| compound | space group | theory | result |
|---|---|---|---|
| Au5Pd5Fe2 | C2/m | r2SCAN | orbital-resolved DOS at E_F for Fe 3d (eV⁻¹ per Fe atom) 1.33; orbital-resolved DOS at E_F for Pd 4d (eV⁻¹ per Pd atom) 0.30; orbital-resolved DOS at E_F for Au 5d (eV⁻¹ per Au atom) 0.11 |
| Ni4ErB | P6/mmm | r2SCAN | orbital-resolved DOS at E_F for Er 5d (eV⁻¹ per Er atom) 0.27; orbital-resolved DOS at E_F for Ni 3d (eV⁻¹ per Ni atom) 0.35; orbital-resolved DOS at E_F for B 2p (eV⁻¹ per B atom) 0.23 |